Calculated properties

Compound & Space group & System & Method & Remark & Result & measured \\
\hline
InAl3P4 & P-4m2 & neutral In-on-Al antisite (site 1 of 4), 32-atom cell, from the pure elements & PBEsol & - & defect formation energy 0.80 eV & - \\
AuPt3Zn4(110) surface & P4/mmm, #123 & 10.1 Å film & HISS & - & calculated band gap 0.00 eV & - \\
Sc2CoAl3 & P63/mmc & (10-10) surface, 13.6 Å film & PBEsol & - & density of states within about 0.2 eV of the Fermi level 0.715 states/eV per atom & - \\
TaNbGe & Pnma & In substituting for Ge, 1 in 8 & HSE06 & - & density of states within about 0.4 eV of the Fermi level 0.290 states/eV per atom & - \\
Ni5Pt3 & C2/m, #12 & - & OFR2 & - & density of states within about 0.4 eV of the Fermi level 1.314 states/eV per atom; spin polarisation near the Fermi level -52.70 %; largest spin moment on one atom 0.794 μB & - \\
Ti4AlN3 & P63/mmc & Br substituting for N (site 2 of 2), 16.7% Br & r2SCAN & - & calculated gap between filled and empty levels 0.000 eV & - \\
AsB2Ge2PSi2 & P-4, #81 & - & PET-OMat-S (machine-learned potential) & - & transverse speed of sound in a polycrystal 4.340 km/s; elastic Debye temperature 557.0 K & - \\
CuFeSb & R-3m, #166 & Mo on the Fe site (MoFe), 1 in 8 & LDA & - & density of states within about 0.4 eV of the Fermi level 0.789 states/eV per atom; spin polarisation near the Fermi level -27.82 %; net spin moment of the cell 11.71 μB; largest spin moment on one atom 1.769 μB & - \\
KLi2LuSb2(11-20) surface & P-3m1, #164 & 9.2 Å film & HSE06 & - & calculated band gap 1.40 eV & - \\
MnPd14Cu & P4/mmm & Zn substituting for Pd (site 4 of 5), 1 in 28 & r2SCAN & doubtful & net spin moment of the cell 14.32 μB & - \\
InSSbTe2 & Cm, #8 & - & r2SCAN+D3(BJ) & - & volume 29.5 Å³/atom & - \\
Au2NbZn3(110) surface & P4/mmm, #123 & 8.1 Å film & r2SCAN+SOC & - & density of states within about 0.2 eV of the Fermi level 0.373 states/eV per atom & - \\
NbW3Mo & Fmm2 & - & rev-vdW-DF2 & - & density of states within about 0.2 eV of the Fermi level 0.449 states/eV per atom & - \\
AsOsZr(10-10) surface & P-62m, #189 & 5.7 Å film & r2SCAN & - & mean distance to the nearest neighbour 2.541 Å; distance between the film's outermost nuclei 4.299 Å; shortest distance between two atoms 2.449 Å & - \\
La2Pd6BSn & C2/m & neutral La interstitial, 30-atom cell & PBEsol & - & density of states within about 0.4 eV of the Fermi level 0.429 states/eV per atom & - \\
As2O3 & - & neutral O vacancy (site 2 of 3) in a sheet, 20-atom cell & r2SCAN+rVV10 & - & electron affinity 2.46 eV & - \\
SiGeC2 & Cm & - & r2SCAN & - & calculated band gap 2.36 eV & - \\
bcc Cr(311) surface & - & 5.5 Å film & HSE12s & doubtful: it includes the strain energy of another functional's geometry & surface energy 4.14 J/m2 & Cr (Im-3m): mean surface energy 2.3 J/m² (at the melting point) \\
HIOSr(11-20) surface & P6_3mc, #186 & 4.2 Å film & PBEsol & - & ionization energy 6.04 eV & - \\
MgPb2SnTe4 & P2/m & neutral Mg-on-Pb antisite (site 2 of 2), 32-atom cell, from the pure elements & r2SCAN+SOC & doubtful: it includes the strain energy of another functional's geometry & defect formation energy -0.83 eV & - \\
Ba2PdPt3Zn4 & P-4m2, #115 & neutral interstitial H (H_{i}), 30-atom cell, from the pure elements & PBEsol & - & defect formation energy 0.11 eV & - \\
Al2CuNiPt2Ti2 & P-4m2, #115 & Ga on the Cu site (GaCu), 1 in 4 & PBEsol & - & density of states within about 0.4 eV of the Fermi level 0.595 states/eV per atom & - \\
GeIn4Se8Sn & R3m, #160 & neutral Se vacancy defect (VSe) (next to 3 In and 1 Sn), 28-atom cell, from the pure elements & HSE06 & doubtful: it includes the strain energy of another functional's geometry & defect formation energy 0.46 eV & - \\
Zr2TiS3Se3 & Cm & sheet, 2 layers & LDA & doubtful: the gap is so narrow that the bands may be crossed or inverted & calculated band gap 0.14 eV & - \\
SnGe11 & R3 & As substituting for Ge (site 2 of 7), 1 in 44 & HISS & - & density of states within about 0.4 eV of the Fermi level 0.132 states/eV per atom & - \\
BaPdSn & P213 & (001) surface, 3.5 Å film & PBEsol & - & mean distance to the nearest neighbour 2.717 Å; distance between the film's outermost nuclei 2.101 Å; shortest distance between two atoms 2.561 Å & - \\
SSeW & Cm, #8 & - & r2SCAN & doubtful: it includes the strain energy of another functional's geometry & energy of mixing from WS2 and WSe2 in the R3m structure -0.081 meV/atom & - \\
RbCuCl3 & I4/mmm & neutral Cl-on-Cu antisite (4-fold site), 30-atom cell, from the pure elements & r2SCAN+D3(BJ)-ATM & doubtful: it includes the strain energy of another functional's geometry & defect formation energy 2.17 eV & - \\
SeZn(101) surface & P4_2/mnm, #136 & 10.4 Å film & TM & - & electron affinity 3.67 eV & SeZn (F-43m): electron affinity 4.09 eV (300 K) \\
GaGe2MgSr(100) surface & I-4m2, #119 & 8.6 Å film & HSE12s & - & calculated band gap 0.00 eV & - \\
P2Pb2Se6Sn & P3, #143 & - & PET-OMAD-S (machine-learned potential) & - & shear modulus (Hill average) 11.47 GPa; Young's modulus (Hill average) 31.18 GPa; highest zone-centre vibration of the computed cell 353.2 cm⁻¹; energy of mixing from Sn3P2Se6 and Pb3P2Se6 in the P-3 structure 2.409 meV/atom; Poisson's ratio (Hill average) 0.359; longitudinal speed of sound in a polycrystal 2.969 km/s & - \\
AuCu2Zn & Pmmm & - & PBEsol & without LO-TO splitting & top optical phonon 215 cm-1 & - \\